First-principles data

formula & case & theory & greatest kinetic energy of any other atom (after a recoil of 11.9 eV) [eV] & greatest kinetic energy of any other atom (after a recoil of 17.2 eV) [eV] & greatest kinetic energy of any other atom (after a recoil of 20.6 eV) [eV] & greatest kinetic energy of any other atom (after a recoil of 24.8 eV) [eV] & greatest kinetic energy of any other atom (after a recoil of 29.7 eV) [eV] & greatest kinetic energy of any other atom (after a recoil of 32.6 eV) [eV] \\
\hline
SiO2 & recoiling Si atom, α-quartz structure, bonded to 4 O, 180-atom cell at 0 K, kicked along [-0.06 -0.94 1 0.29], 48° from pointing at a bonded neighbour, on a line that passes 1.2 Å from the O atom 1.1 Å ahead & r2SCAN molecular dynamics & 1.4 & 1.8 & 2.1 & 3.4 & 2.6 & 3.2 \\